According to PBEsol, GaInLu2O6 (P-6m2) has an elastic stiffness coefficient c44 of 80.39 GPa, a ν (Hill average) of 0.328, a v_L (polycrystal) of 5.623 km/s, a transverse wave speed c_T in a polycrystalline solid of 2.848 km/s and a Debye temperature from elastic wave velocities of 406.4 K.

At the MACE-MPA-0 (machine-learned potential) level, AlO4P (I-4) shows an elastic stiffness coefficient c44 of 17.49 GPa, a ν (Hill average) of 0.116, a v_L (polycrystal) of 5.130 km/s, a transverse wave speed c_T in a polycrystalline solid of 3.380 km/s and a Debye temperature from elastic wave velocities of 433.8 K. Experimentally, AlO4P (α-quartz type, P3121) has a Poisson's ratio of 0.09 (298 K, Hill average from single-crystal constants, ultrasonic pulse), a longitudinal speed of sound of 5.29 km/s (298 K, Hill average from single-crystal constants, ultrasonic pulse), a transverse speed of sound of 3.55 km/s (298 K, Hill average from single-crystal constants, ultrasonic pulse) and a Debye temperature of 492.5 K (298 K, from elastic constants, ultrasonic pulse).

According to MACE-MPA-0 (machine-learned potential), ErCuNiSi2 (I-4m2) has an elastic stiffness coefficient c44 of 77.76 GPa.

At the PBE level, face-centered cubic Al shows an elastic stiffness coefficient c44 of 35.16 GPa, a ν (Hill average) of 0.321, a v_L (polycrystal) of 6.646 km/s, a transverse wave speed c_T in a polycrystalline solid of 3.410 km/s and a Debye temperature from elastic wave velocities of 446.7 K. In the lab, it shows a C44 of 28.4 GPa (fcc, single crystal, 298 K), a Poisson's ratio of 0.355 (polycrystal, rolled), a longitudinal speed of sound of 6.42 km/s (298 K), a transverse speed of sound of 3000 m/s (approximate, rounded value) and a Debye temperature of 428 K (fcc).

According to PBEsol, NSn (Fm-3m) has an elastic stiffness coefficient c44 of 48.05 GPa, a ν (Hill average) of 0.353, a v_L (polycrystal) of 5.177 km/s, a transverse wave speed c_T in a polycrystalline solid of 2.466 km/s and a Debye temperature from elastic wave velocities of 341.5 K.

At the GFN1-xTB (tight binding) level, AsGa (P63mc) (in the unit cell of InAs) shows an elastic stiffness coefficient c44 of 21.02 GPa, a ν (Hill average) of 0.151, a v_L (polycrystal) of 3.643 km/s, a transverse wave speed c_T in a polycrystalline solid of 2.336 km/s and a Debye temperature from elastic wave velocities of 251.2 K. As measured, unstrained AsGa (F-43m) has a longitudinal speed of sound of 5.24 km/s, a transverse speed of sound of 3.35 km/s (single crystal, 300 K, piezoelectrically active shear mode) and a Debye temperature of 360 K (300 K). As measured, unstrained AsGa (sphalerite, F-43m) has a Poisson's ratio of 0.29.

At the MACE-MPA-0 (machine-learned potential) level, La2BiInO6 (P-6m2) shows an elastic stiffness coefficient c44 of 46.66 GPa, a ν (Hill average) of 0.339, a v_L (polycrystal) of 4.928 km/s, a transverse wave speed c_T in a polycrystalline solid of 2.432 km/s and a Debye temperature from elastic wave velocities of 315.6 K.

At the MACE-MPA-0 (machine-learned potential) level, Cs2NiO2 (I4/mmm) (on the lattice of Rb2NiO2) shows an elastic stiffness coefficient c44 of 17.05 GPa and a ν (Hill average) of 0.325.

According to optB86b-vdW, CdPb2Sn3Te6 (P4/mmm) (remark: doubtful) has an elastic stiffness coefficient c44 of 13.18 GPa, a ν (Hill average) of 0.266, a v_L (polycrystal) of 3.305 km/s, a transverse wave speed c_T in a polycrystalline solid of 1.866 km/s and a Debye temperature from elastic wave velocities of 194.2 K.

According to PBE, CdHgSSe (P3m1) has an elastic stiffness coefficient c44 of 12.78 GPa, a ν (Hill average) of 0.358, a v_L (polycrystal) of 3.289 km/s, a transverse wave speed c_T in a polycrystalline solid of 1.548 km/s and a Debye temperature from elastic wave velocities of 170.0 K.

According to SevenNet-0 (machine-learned potential), C3Si2Ta (P3m1) has an elastic stiffness coefficient c44 of 57.78 GPa, a ν (Hill average) of 0.327, a v_L (polycrystal) of 6.963 km/s, a transverse wave speed c_T in a polycrystalline solid of 3.528 km/s and a Debye temperature from elastic wave velocities of 519.2 K.

At the PBE level, Co3Fe (Pm-3m) shows an elastic stiffness coefficient c44 of 127.8 GPa and a maximum local spin moment of 2.605 μB.

At the MACE-MPA-0 (machine-learned potential) level, Al2Sb5Sc2Y (R3m) shows an elastic stiffness coefficient c44 of 35.29 GPa, a ν (Hill average) of 0.281, a v_L (polycrystal) of 4.153 km/s, a transverse wave speed c_T in a polycrystalline solid of 2.293 km/s and a Debye temperature from elastic wave velocities of 257.7 K.

At the PBE level, TiN (Fm-3m) (on the lattice of ScN) shows an elastic stiffness coefficient c44 of 129.6 GPa, a maximum local spin moment of 0.000 μB, a ν (Hill average) of 0.159, a v_L (polycrystal) of 7.439 km/s, a transverse wave speed c_T in a polycrystalline solid of 4.736 km/s and a Debye temperature from elastic wave velocities of 686.1 K. In experiments on unstrained TiN (B1, Fm-3m), the Debye temperature is 636 K (calorimetric, computed per mole of metal atoms, not per mole of all atoms, low-temperature specific heat). In experiments on unstrained TiN (cubic, Fm-3m), the Poisson's ratio is 0.19.

According to PBEsol, face-centered cubic Pd has an elastic stiffness coefficient c44 of 86.09 GPa. In the lab, Pd (Fm-3m) shows a C44 of 71.7 GPa (single crystal, 300 K, adiabatic).

At the PET-MAD-S 1.6 (machine-learned potential) level, Ta2Nb2MoC5 (R-3m) shows an elastic stiffness coefficient c44 of 189.8 GPa, a ν (Hill average) of 0.288, a v_L (polycrystal) of 6.394 km/s, a transverse wave speed c_T in a polycrystalline solid of 3.489 km/s and a Debye temperature from elastic wave velocities of 520.1 K.